Calculated properties

- α-dibismuth triselenide, Sn_Bi center: G0W0@r²SCAN + r²SCAN+rVV10 relaxation energies (remark: spin-orbit coupling matters here, and is left out; not converged with the cell's size; not checked against measurements) transition level ε(+/−) measured from the VBM 0.42 eV
- bixbyite dysprosium sesquioxide, vanadium dopant on a Dy site, 24d Wyckoff site with 6 oxygen neighbors, average site–O distance 2.28 Å: HSE06 (remark: less sure for a partly filled d or f shell; the host's gap may be too narrow; this method missed its lab check) transition level ε(2+/+) measured from the VBM 1.87 eV, transition level ε(2+/+) measured down from the CBM 3.59 eV, transition level ε(+/0) measured from the VBM 2.70 eV, transition level ε(+/0) measured down from the CBM 2.77 eV, transition level ε(0/−) measured from the VBM 4.45 eV, transition level ε(0/−) measured down from the CBM 1.02 eV
- α-Al2O3 (space group R-3c), interstitial C, in its lowest form at each charge: HSE06 (remark: a doubtful state; not checked against measurements) transition level ε(−/2−) measured from the VBM 5.46 eV, dε(-1/-2)/dP, referenced to the VBM 13 meV/GPa, pressure coefficient of the energy separation from the (-1/-2) level up to the CBM 38 meV/GPa
- hexagonal molybdenum(IV) telluride, Ag_i center: r²SCAN+rVV10 with HSE06 band edges (remark: a lower state may be missing; less sure for a partly filled d or f shell; may be too deep; only probably shallow) transition level ε(+/0) measured from the VBM 1.13 eV, transition level ε(+/0) measured down from the CBM 0.06 eV
- freestanding 1T-PtS2 monolayer with one Ni adatom: r²SCAN+rVV10 + spin-orbit coupling (remark: at one charge the adatom has sunk in, nearly as a split interstitial; the same atoms are lower as another defect; such values missed their lab check) transition level ε(0/−) measured from the VBM 1.85 eV, transition level ε(0/−) measured down from the CBM 0.17 eV, position of the 0/-1 defect transition level relative to E_vac -4.75 eV
- monoclinic HfO2 (space group P21/c), Ta on Hf's site next to Y on Hf's site, in its lowest form at each charge: HSEsol (remark: its two charges lie on unlike sites or axes; not checked against measurements) transition level ε(0/−) measured from the VBM 4.84 eV, dε(0/-1)/dP, referenced to the VBM 22 meV/GPa, pressure coefficient of the energy separation from the (0/-1) level up to the CBM -11 meV/GPa
- wurtzite aluminium nitride (space group P63mc), C_Al center, spin-polarized, total moment 1 μB at charge state +2 and 0 μB at charge state +1: DD-r²SCAN transition level ε(2+/+) measured from the VBM 1.03 eV, transition level ε(2+/+) measured down from the CBM 5.62 eV
- HfSiO4 (space group I41/amd), interstitial Au: r²SCAN with HSE06 band edges (remark: a lower state may be missing; spin-orbit coupling matters here, and is left out; less sure for a partly filled d or f shell; the carriers may be the host's own; an unsure finite-size correction; the host's gap may be too narrow) transition level ε(3+/2+) measured from the VBM 1.11 eV, transition level ε(3+/2+) measured down from the CBM 6.13 eV
- Al7BN8 (space group Cm), Ag on Al's site, an ordered alloy, on the 4b site with 4 N neighbours at a mean 1.90 Å: HSE06 (remark: less sure for a partly filled d or f shell; a charge may not be stable; the host's gap may be too narrow) transition level ε(3+/2+) measured from the VBM 0.18 eV, transition level ε(3+/2+) measured down from the CBM 4.87 eV
- Ti_W in free-standing monolayer 2H-WSe2 under 2% biaxial tensile strain: r²SCAN+rVV10 (remark: such values missed their lab check) transition level ε(−/2−) measured from the VBM 1.54 eV, transition level ε(−/2−) measured down from the CBM -0.09 eV, position of the -1/-2 defect transition level relative to E_vac -3.89 eV
- monoclinic zirconium(IV) oxide, Mg_Zr–Ti_Zr pair, most stable geometry for each charge state: DD-r²SCAN (remark: the pair may not be bound; its two charges lie on unlike sites or axes; not checked against measurements) transition level ε(2−/3−) measured from the VBM 4.62 eV, dε(-2/-3)/dP, referenced to the VBM 27 meV/GPa, pressure coefficient of the energy separation from the (-2/-3) level up to the CBM -25 meV/GPa
- single interstitial Ga atom in a-Al3O3N, ground-state site in each structural model, averaged over models: r²SCAN (remark: not checked against measurements; a learned potential made the glass) transition level ε(3+/+) measured from the VBM 1.46 eV
- oxygen interstitial in a-In2O3, where at net charge 0 the defect is a peroxide dumbbell, its two O ends bound to In at 2.12/2.20 Å and 2.17/2.21 Å respectively: HSE06 (remark: a learned potential made the glass; not checked against measurements, and a related check on crystals missed; one site in one model; includes a lasting rearrangement of the glass) transition level ε(0/2−) measured from the VBM 1.38 eV
- Al4Sb3As (space group P-43m), F_Sb center, alloy with an ordered atomic arrangement: r²SCAN+rVV10 with HSE06 band edges (remark: spin-orbit coupling matters here, and is left out; a charge may not be stable) transition level ε(2+/0) measured from the VBM 0.29 eV, transition level ε(2+/0) measured down from the CBM 1.13 eV, transition level ε(0/2−) measured from the VBM 1.39 eV, transition level ε(0/2−) measured down from the CBM 0.04 eV
- cubic gallium monoarsenide, Se_As–H_i pair, most stable geometry for each charge state: r²SCAN (remark: the pair may not be bound) transition level ε(2+/0) measured from the VBM 0.12 eV, dε(+2/0)/dP, referenced to the VBM -35 meV/GPa, pressure coefficient of the energy separation from the (+2/0) level up to the CBM 146 meV/GPa
- MgZnO2 (space group Pmc21), Ca_Mg center, alloy with an ordered atomic arrangement: r²SCAN with HSE06 band edges + a polaron self-interaction correction (remark: may be too deep; the host's gap may be too narrow) transition level ε(+/0) measured from the VBM 0.30 eV, transition level ε(+/0) measured down from the CBM 3.57 eV